Calculated properties

MgFeBi2O6 [R3, No. 146]
functional: r2SCAN+rVV10
density of states within about 0.4 eV of the Fermi energy: 0.228 states/eV per atom
spin polarisation in the vicinity of the Fermi level: 98.64 %
largest local spin magnetic moment μ_spin: 3.348 μB

CaSc2Zn9 [C2/m, No. 12]
functional: HISS
density of states within about 0.4 eV of the Fermi energy: 0.365 states/eV per atom

CaRuCoSi2 [I-4m2]
functional: PBEsol
density of states within about 0.4 eV of the Fermi energy: 0.518 states/eV per atom

La5Zn3 [P4/mmm, No. 123], neutral H in an interstitial position (H_i), 32-atom cell
functional: HSE06
density of states within about 0.4 eV of the Fermi energy: 0.795 states/eV per atom

ZrTiSn2S8 [P2/m]
functional: r2SCAN+SOC
density of states within about 0.4 eV of the Fermi energy: 0.118 states/eV per atom

Y6In2NO [Fm-3m], S substituting for N, 25% S
functional: vdW-DF3-opt2
density of states within about 0.4 eV of the Fermi energy: 0.511 states/eV per atom

WTiMo2Se8 [Imm2, No. 44]
functional: SG4
density of states within about 0.4 eV of the Fermi energy: 0.345 states/eV per atom

Ba3Ti4O9 [R-3m, No. 166], neutral Ti vacancy (V_Ti) (site 1 of 2), 32-atom cell
functional: PBEsol
density of states within about 0.4 eV of the Fermi energy: 0.365 states/eV per atom
spin polarisation in the vicinity of the Fermi level: 24.08 %
net magnetic moment of the simulation cell (spin only): 3.32 μB
largest local spin magnetic moment μ_spin: 0.500 μB

Sr3Ta4O12 [Im-3, No. 204], neutral N in an interstitial position (N_i), 38-atom cell
functional: LDA
density of states within about 0.4 eV of the Fermi energy: 0.090 states/eV per atom

Mn3Al4 [I4/mmm, No. 139], Zn substitutional on Mn (Zn_Mn) (8-fold site), 1 in 15
functional: r2SCAN+rVV10
density of states within about 0.4 eV of the Fermi energy: 0.510 states/eV per atom
spin polarisation in the vicinity of the Fermi level: -40.32 %
net magnetic moment of the simulation cell (spin only): 42.64 μB
largest local spin magnetic moment μ_spin: 3.509 μB

MgYScAl [F-43m, No. 216], Ca substitutional on Y (Ca_Y), 1 in 8
functional: HSE06
density of states within about 0.4 eV of the Fermi energy: 0.480 states/eV per atom

In2SnGeTe4 [P2/m], Sb substituting for Ge, 1 in 4
functional: r2SCAN+SOC
density of states within about 0.4 eV of the Fermi energy: 0.383 states/eV per atom

NpAl2 [Fd-3m, No. 227]
functional: optB86b-vdW
density of states within about 0.4 eV of the Fermi energy: 1.922 states/eV per atom
spin polarisation in the vicinity of the Fermi level: 68.40 %
largest local spin magnetic moment μ_spin: 3.805 μB
experiment: ordered moment = 1.5 μB (cubic Laves phase (MgCu2 type), for Np, neutron diffraction or Mössbauer)

ZrTiSe4 [P2/m, No. 10], As substitutional on Se (As_Se) (next to 1 Ti and 2 Zr), 1 in 16
functional: r2SCAN+D3(BJ)
density of states within about 0.4 eV of the Fermi energy: 0.216 states/eV per atom

Ca3LaAl8 [R3m]
functional: HSE12s
density of states within about 0.4 eV of the Fermi energy: 0.434 states/eV per atom

NbSe2 [P63/mmc], Re substituting for Nb (site 1 of 2), 1 in 12
functional: rVV10
remark: doubtful: a reported test of magnetic order or of stability may not show what is said of it
density of states within about 0.4 eV of the Fermi energy: 0.601 states/eV per atom